Computed values

Formula & Symmetry & System & Theory & Remark & Result \\
\hline
Ge–Ge bond-breaking reaction between HF2⁻ and Ge(GeH3)(SiH3)(OH)-GeH3, a cluster model for SiGe, in water & - & microsolvated by 3 additional H2O, c(etchant) = 1 mol/L, direct path without an adduct & B3LYP-D4/C-PCM & this method missed its lab check; ωB97M-V's barriers for Ge and SiGe are far above those from measured etch rates & Gibbs energy rise at 25 °C (between the two points that set ωB97M-V's barrier) 160.6 kJ/mol \\
organosilicate glass (SiCOH) with one methyl group to three Si (modelled as Si30C10O55H30) & - & one H2O molecule, at one cell's bottleneck, centred 0.85 Å from the nearest atom of the undisturbed glass, closest contact H to O 1.95 Å, at the transition state & r2SCAN+rVV10 & the glass is a bond-switching model; a lower path may be missing & Bader charge of the molecule -0.02 e; longest bond length in the molecule 0.969 Å; largest displacement of an atom of the glass 1.91 Å; strain energy of the glass 0.35 eV \\
V_Ga–O_N complex at the 180° (21-30) domain wall in wurtzite GaN & - & kinked IDB*, kink spacing 2½ cells, migrating by kink motion, charge state -2, defect at fractional coordinates (0.333, 0.667, 0) and (-0.333, 0.333, 0) of the nonpolar parent cell, one defect per 87 Å² of wall & LDA on r2SCAN+rVV10 geometries & not checked against measurements; uncorrected for its images' field, which can attract the wall & binding energy to the wall (positive if they attract) 0.612 eV; size of its energy difference between the two domains 0.000 eV \\
SiO2 (amorphous, 4.1 surface OH per nm²) & - & O atom (in O2S; bonded to S, and to Si of the surface; accepting an H bond from O) of reacted SO2 (inserted into a surface Si-O bond), adsorption density 0.69 nm⁻² & HSE06 ΔSCF on r2SCAN+rVV10 geometries & its lab check passed, but had no case like this; one small patch, and a learned potential made the glass; the surface is metastable, as it has a lower form; other products may be lower & core-level O 1s binding energy (from the vacuum level of the adsorbate-free surface, calibrated to one measured line) 539.03 eV; core-level O 1s binding-energy shift (relative to the substrate's own line) 0.86 eV \\
alpha-Al2O3 & R-3c & interstitial N, charge -1 & r2SCAN & such values missed their lab check & initial-state O 1s binding-energy shift from the perfect crystal (one atom 1.5 Å from the defect's centre) -0.59 eV; initial-state O 1s binding-energy shift from the perfect crystal (one atom 2.4 Å from the defect's centre) -0.46 eV; initial-state O 1s binding-energy shift from the perfect crystal (one atom 2.5 Å from the defect's centre) -0.86 eV; initial-state O 1s binding-energy shift from the perfect crystal (mean over 2 atoms 2.6 Å from the defect's centre) -0.49 eV; initial-state O 1s binding-energy shift from the perfect crystal (one atom 2.7 Å from the defect's centre, the lower in value of 2 sorts there) -0.50 eV; initial-state O 1s binding-energy shift from the perfect crystal (one atom 2.7 Å from the defect's centre, the higher in value of 2 sorts there) -0.44 eV \\
anatase TiO2:Ga,H (2 Ga replacing Ti, 2 interstitial H, 8-formula-unit cell) & - & lowest in energy of the arrangements tried, cell shape and volume relaxed & r2SCAN+rVV10 & this method missed its lab check; these methods wrongly put other TiO2 phases below rutile & energy relative to the rutile phase 61.8 meV per formula unit \\
Y,Ta-codoped polar orthorhombic Hf0.5Zr0.5O2 (Pca2₁) with 3.12% Y and 3.12% Ta on the cation sites & - & σ = 0, single SQS configuration, Hf15Zr15YTaO64 & r2SCAN+rVV10 & - & volume per cation site 33.59 Å³; mean polar displacement of the anions from their fluorite sites 0.287 Å \\
gas-phase dissociation Ti(SiMe3)Cl3 → Ti(SiMe3)Cl2 + Cl & - & - & ωB97M-V//ωB97X-D3(BJ) & not checked against measurements & bond dissociation energy at 0 K 4.39 eV \\
dissociation of H from adsorbed BH2OC(CH3)(CHC(CH3)(O)), leaving BHOC(CH3)(CHC(CH3)(O))* with H* also adsorbed, at Co(0001) & - & - & harmonic transition-state theory on RPBE//rev-vdW-DF2 & - & log10 of the backward rate constant in s⁻¹ (300 °C, per site at unit coverages) 9.1; log10 of the reaction probability per collision from the gas (300 °C) -11.9 \\
gaseous In(C5Me5) & - & name: (pentamethylcyclopentadienyl)indium & ωB97M-V//ωB97X-D3(BJ) & not checked against measurements & vertical ionization energy 7.34 eV; adiabatic ionization energy 6.87 eV \\
gas-phase dissociative ionization e⁻ + TeHPh → TeH⁺ + Ph + 2 e⁻ & - & - & PBE0-D3(BJ)//ωB97X-D3(BJ) & not checked against measurements & thermochemical threshold energy at 0 K 11.69 eV \\
gas-phase dissociative ionization e⁻ + 1,3,5-C6H3F3 → C6H3F2 (SMILES Fc1c[c]cc(F)c1) + F⁺ + 2 e⁻ & - & parent molecule: 1,3,5-trifluorobenzene & B2GP-PLYP-D3(BJ)//ωB97X-D3(BJ) & this method's mean absolute error is over its lab check's limit & thermochemical threshold energy at 0 K 22.74 eV \\
amorphous In-Ga-Zn-O (In:Ga:Zn = 1:3:2) & - & O atom (neighbours Ga at 1.83 Å (which has 4 O), Zn at 1.92 Å (4 O), Zn at 1.92 Å (4 O); 3.5 Å from the defect) at an O vacancy (charge 0; the missing O was bonded to 2 In and 1 Ga; nearest metals Ga at 1.6 Å, In at 1.7 Å, In at 2.2 Å, Zn at 2.7 Å and Ga at 2.7 Å) & r2SCAN with a full core hole & such values missed their lab check; a learned potential made the glass & shift of the onset of the O K-edge absorption (relative to the same atom without the defect) 0.05 eV; shift of the centroid of the O K-edge absorption (relative to the same atom without the defect) 0.40 eV \\
chlorine-covered silicon (001)-2×1 surface with a single subsurface phosphorus atom immediately under the reacting site & - & reaction H(g) + Cl* → HCl(g) (abstraction by a radical) at a surface Si atom, A = 2.36 nm² per surface cell & rev-vdW-DF2//r2SCAN+rVV10 & not checked against measurements & adsorption energy before reaction (negative if bound) -0.07 eV; reaction energy (from the separated reactants to the separated products) -1.54 eV; reaction energy (from the separated reactants to the adsorbed products, before desorption) -1.66 eV; desorption energy of the gaseous product 0.12 eV \\
non-crystalline InGaZnO4 & - & O atom (bonded to 1 In, 1 Ga and 2 Zn; to 2 In, 1 Ga and 1 Zn without the defect; 3.93 Å from the defect) at an O vacancy holding one H (charge +1; as H on metal; the missing O was bonded to 3 In; nearest metals In at 2.0 Å, In at 2.1 Å, In at 2.3 Å, Zn at 3.1 Å and In at 3.1 Å) & HSE06 on r2SCAN geometries & such values missed their lab check; a learned potential made the glass & quadrupole coupling C_Q of ¹⁷O -3.93 MHz \\
gaseous TaF5(C2H4) & - & name: (ethylene)pentafluorotantalum & ωB97M-V//ωB97X-D3(BJ) & not checked against measurements; DFT may falsely share the charge between the ion's pieces & adiabatic ionization energy (the cation is in loosely held pieces) 10.17 eV \\